{"compound": "In2CuAu3Sn3", "space_group": "P3m1", "method": "r2SCAN+rVV10", "average volume per atom [Å^3/atom]": 22.5}
{"compound": "C22H15I2O6P", "space_group": "P1", "method": "rVV10", "average volume per atom [Å^3/atom]": 11.9}
{"compound": "Co8Fe4SnSi3", "space_group": "Pm-3m", "method": "SevenNet-0 (machine-learned potential)", "average volume per atom [Å^3/atom]": 11.7}
{"compound": "Pb2CdSnSe2S2", "space_group": "Pm", "system": "biaxial ε_∥ = -1.6%, (100) plane", "method": "MACE-MPA-0 (machine-learned potential)", "average volume per atom [Å^3/atom]": 25.9}